Computed values

monoclinic zirconium oxide, complex of Si at the Zr position and Ta at the Zr position, charge 0, spin 1/2, about C1 symmetry, nucleus: O with 1 Si at 1.69 Å and 2 Zr at 2.13 to 2.18 Å, 1.69 Å from the atom with the most spin by HSE06 (remark: this charge is never the stable one) => a_iso(¹⁷O) -35.8 MHz, anisotropic part b of the ¹⁷O hyperfine interaction (A∥ = a_iso + 2b) -8.54 MHz, C_Q(¹⁷O) 2.42 MHz, asymmetry parameter η 0.87, Voronoi spin population of the atom 0.051 electrons, atomic s spin population ρ_s (PAW sphere) 0.004 electrons
α-aluminium oxide (No. 167), Ta at the Al position, charge 0, spin 1, about C3 symmetry, nucleus: O with 3 Al at 1.81 to 1.97 Å and 1 Ta at 2.05 Å, 2.05 Å from the atom with the most spin, mean of 3 alike by PBEsol on HSE06 geometries => a_iso(¹⁷O) 2.60 MHz, anisotropic part b of the ¹⁷O hyperfine interaction (A∥ = a_iso + 2b) 2.32 MHz, C_Q(¹⁷O) 1.77 MHz, Voronoi spin population of the atom 0.106 electrons
m-hafnium dioxide, complex of Si at the Hf position and Zr at the Hf position, charge -1, spin 1/2, about C1 symmetry, nucleus: O with 1 Si at 1.67 Å and 2 Hf at 2.10 to 2.18 Å, 1.67 Å from the atom with the most spin by HSE06 => a_iso(¹⁷O) -49.0 MHz, anisotropic part b of the ¹⁷O hyperfine interaction (A∥ = a_iso + 2b) -9.10 MHz, C_Q(¹⁷O) -2.95 MHz, asymmetry parameter η 0.60, Voronoi spin population of the atom 0.054 electrons, atomic s spin population ρ_s (PAW sphere) 0.006 electrons
ordered Hf0.5Zr0.5O2 (No. 7), complex of F at the O position and Y at the Hf position, polar orthorhombic phase, Hf and Zr in alternate (001) planes, charge +1, spin 1/2, on the O site with 2 Hf and 1 Zr at a mean 2.11 Å, about C1 symmetry, nucleus: O with 2 Zr at 2.09 to 2.16 Å and 1 Hf at 2.16 Å, 2.73 Å from the atom with the most spin by r²SCAN on HSE06 geometries (remark: a lower, rearranged state exists; in a test radical the isotropic part was over 25% off the all-electron value) => a_iso(¹⁷O) -9.18 MHz, anisotropic part b of the ¹⁷O hyperfine interaction (A∥ = a_iso + 2b) -8.55 MHz